First-principles data

Compound; Method; Remark; γGB [J/m^2]
(42-61) twin boundary of WC-structured TaN; PBEsol; not checked against measurements; 3.004
[1-210](10-16) STGB of hcp Hf; PBEsol; the same calculation in r2SCAN missed its lab check; 0.889